Calculated properties

Crystal, Space group, Theory, Imaginary part of the interband dielectric function at 3 eV, Imaginary part of the interband dielectric function at 5 eV
Ca2AgGe2Si, Fmmm, r2SCAN meta-GGA, 14, 7.1
Zr4MoPd3, P4/mmm, r2SCAN meta-GGA, 12, 13
Zr4AlSn, I422, r2SCAN meta-GGA, 11, 9.9
Sc2ZnAs, Amm2, r2SCAN meta-GGA, 13, 13